Computed values

Q: What does r²SCAN+rVV10 give for F$_2$PtS$_6$ [C2/m]?
A: The mean distance from the Pt site to its 2 nearest neighbours is 1.968 Å.